RhNi3Ge4 in Pm, monoclinic, v_Ni^0 defect (site 1 of 3), 32-atom cell | vdW-DF2 | electronic DOS in a window of about ±0.4 eV centered on the Fermi energy: 0.364 states/eV per atom
δ-Pd2Al3 | HSEsol | electronic DOS in a window of about ±0.4 eV centered on the Fermi energy: 0.203 states/eV per atom
NiB4 in R-3m, rhombohedral, N_B defect (7-fold site), 1 in 52 | PBEsol | electronic DOS in a window of about ±0.4 eV centered on the Fermi energy: 0.173 states/eV per atom
CrPd9Au2 in P4/mmm, tetragonal | r2SCAN (remark: not the ground state) | electronic DOS in a window of about ±0.4 eV centered on the Fermi energy: 1.142 states/eV per atom | spin polarization ratio near the Fermi energy: 19.04 % | largest atomic spin magnetic moment: 3.296 μ_B
Sc2Ti2BiSb in I4mm, tetragonal, Sn_Sb defect, 1 in 5 | r2SCAN+SOC | electronic DOS in a window of about ±0.4 eV centered on the Fermi energy: 1.087 states/eV per atom
Ta7Nb9 in Pm-3m, cubic, v_Nb^0 defect (next to 8 Nb), 32-atom cell | HSE06 | electronic DOS in a window of about ±0.4 eV centered on the Fermi energy: 0.984 states/eV per atom
Cu2GeS3 in Imm2, orthorhombic | TASK | electronic DOS in a window of about ±0.4 eV centered on the Fermi energy: 0.074 states/eV per atom
Co3BSn in Pm-3m, cubic, v_B^0 defect, 35-atom cell | PBEsol | electronic DOS in a window of about ±0.4 eV centered on the Fermi energy: 0.833 states/eV per atom | spin polarization ratio near the Fermi energy: -9.11 % | total spin moment per cell: 3.551 μ_B | largest atomic spin magnetic moment: 0.512 μ_B
Ti2BN in Cmcm, orthorhombic, v_N^0 defect, 32-atom cell | HSE06 | electronic DOS in a window of about ±0.4 eV centered on the Fermi energy: 0.290 states/eV per atom
Sn2Ge5C in Pm, monoclinic | SG4 | electronic DOS in a window of about ±0.4 eV centered on the Fermi energy: 0.182 states/eV per atom
Zr2WMo3 in R-3m, rhombohedral | HISS | electronic DOS in a window of about ±0.4 eV centered on the Fermi energy: 0.388 states/eV per atom
La8CoCu2 in C2/m, monoclinic, Ni_Cu defect, 1 in 6 | BEEF-vdW | electronic DOS in a window of about ±0.4 eV centered on the Fermi energy: 1.275 states/eV per atom